First-principles data

Formula; Symmetry; Case; Functional; Remark; Compression modulus [GPa]
Sc3Al; Pm-3m; -; DFT (PBEsol); -; 68
NpS; Fm-3m; -; DFT (PBEsol); -; 114
Ta8Ru3Zn; P4/mmm; -; DFT (r2SCAN); -; 231
CrBiO3; Pm-3m; -; SevenNet-0 (machine-learned potential); not the ground state; 190
Y2Co5As2; P4/mmm; -; PET-OMat-S (machine-learned potential); -; 119
Mg4La4BiAs3O2; Amm2; -; DFT (PBEsol); -; 79
MnPt2Ni8; C2/m; -; SevenNet-0 (machine-learned potential); -; 234
Hf3GeO8; I-42m; on the lattice of Hf3SiO8; DFT (PBEsol); -; 247
Zr2Ru3CoSi2Ge; Amm2; -; PET-OMat-S (machine-learned potential); -; 188
Ta4InC2As; P-6m2; -; hybrid DFT (HSE06); -; 207
LaTaSbO6; P312; -; CHGNet 0.3.0 (machine-learned potential); -; 118
Rb5RhSO2; P4/mmm; -; DFT (r2SCAN); -; 24
YTaGe; P4/nmm; -; hybrid DFT (HSE06); -; 114
Pd2BiTe3; P-3m1; -; DFT (r2SCAN); -; 54
HfIrCuIn; F-43m; -; DFT (r2SCAN); -; 176
CsAuZnSe2; Cmme; -; DFT (PBEsol); -; 23
RhGa2Al6; P-62m; -; MACE-MPA-0 (machine-learned potential); -; 83
CdHg4S5; I-4; -; PET-OMAD-S (machine-learned potential); -; 59
Cu4Ni; I4/mmm; -; EAM (force field); -; 133
ScZrFeGe2; C2/m; -; DFT (PBEsol); -; 139
Ba5SSe4; Immm; -; SevenNet-0 (machine-learned potential); -; 39
MgAu2SiS2Se2; C2; -; PET-MAD-S 1.6 (machine-learned potential); -; 25
CaCu2Al; R-3m; -; DFT (LDA); -; 65
InHCl2; P21/m; -; rev-vdW-DF2; -; 9